| crystal | case | theory | remark | thermodynamic energy threshold E_thr at 0 K [eV] |
|---|---|---|---|---|
| gas-phase dissociative electron attachment e⁻ + BCl(NMe2) → BCl + NMe2⁻ | - | r²SCAN-D4//ωB97X-D3(BJ) | not checked against measurements | 3.46 |
| gas-phase dissociative electron attachment e⁻ + AlHEt → AlH + C2H5⁻ | - | ωB97M-V//ωB97X-D3(BJ) | not checked against measurements | 1.83 |
| dissociative (e,2e) reaction of gas-phase WH₂Cl leading to neutral WH₂ and the Cl⁺ ion | - | r²SCAN-D4//ωB97X-D3(BJ) | not checked against measurements | 17.54 |
| gas-phase dissociative ionization e⁻ + W(iPr)Cl5 → W(iPr)Cl4⁺ + Cl + 2 e⁻ | - | B2GP-PLYP-D3(BJ)//ωB97X-D3(BJ) | not checked against measurements; a ground state's spin is unsure | 9.90 |
| gas-phase dissociative ionization e⁻ + IrCp(CO)(py) → IrCp(CO)⁺ + pyridine + 2 e⁻ | py: pyridine | r²SCAN-D4//ωB97X-D3(BJ) | not checked against measurements | 8.93 |
| dissociative (e,2e) ionization of gas-phase W(CO)(N₂) to N₂⁺ and neutral W(CO) | - | PBE0-D3(BJ)//ωB97X-D3(BJ) | not checked against measurements; a ground state's spin is unsure | 16.73 |
| dissociative electron ionisation of an isolated HN₃ molecule into N₂⁺, neutral NH and 2 outgoing electrons | parent molecule: hydrazoic acid | r²SCAN-D4//ωB97X-D3(BJ) | - | 16.62 |
| the gas-phase dissociative ionization e⁻ + W(NtBu)(NMe2) → W(NtBu) + NMe2⁺ + 2 e⁻ | - | PBE0-D3(BJ)//ωB97X-D3(BJ) | not checked against measurements; a ground state's spin is unsure; the ion is taken intact, though it has a lower isomer | 12.25 |
| dissociative electron attachment to gas-phase Al(SiH₃)Cl₂ forming SiH₃⁻ and AlCl₂ | - | r²SCAN-D4//ωB97X-D3(BJ) | not checked against measurements | 1.51 |
| dissociative (e,2e) reaction of gas-phase CClBr leading to neutral CBr and the Cl⁺ ion | - | r²SCAN-D4//ωB97X-D3(BJ) | - | 16.45 |
| gas-phase dissociative ionization e⁻ + Mo(NMe2)2 → Mo(NMe2)⁺ + NMe2 + 2 e⁻ | - | ωB97M-V//ωB97X-D3(BJ) | not checked against measurements | 9.25 |
| dissociative electron attachment to gas-phase PtO(OH)₂ yielding O⁻ and Pt(OH)₂ | - | r²SCAN-D4//ωB97X-D3(BJ) | not checked against measurements; a ground state's spin is unsure | 1.99 |
| the gas-phase dissociative ionization e⁻ + PhNHMe → Ph + NHMe⁺ (rearranged) + 2 e⁻ | parent molecule: N-methylaniline | ωB97M-V//ωB97X-D3(BJ) | - | 10.24 |
| gas-phase dissociative electron attachment e⁻ + TiMeF2 → TiF2 + CH3⁻ | - | PBE0-D3(BJ)//ωB97X-D3(BJ) | not checked against measurements | 2.79 |
| the gas-phase dissociative electron attachment e⁻ + AlMe(OAc) → Al(OAc) + CH3⁻ | - | r²SCAN-D4//ωB97X-D3(BJ) | not checked against measurements | 2.15 |
| formation of the TiH₂⁺/Cl⁻ ion pair (cation rearranged) in electron collisions with free TiH₂Cl molecules | - | ωB97M-V//ωB97X-D3(BJ) | not checked against measurements; unsure, as CCSD(T) disagrees | 7.97 |